AgCd2AlTe4 (I-42m) was studied in DFT-HSE06, where its formation energy equals -0.54 eV per atom. Within HSE03, CsCN5O2 (Cc) (on the lattice of RbCN5O2) is found to have a calculated smallest direct gap of 4.165 eV.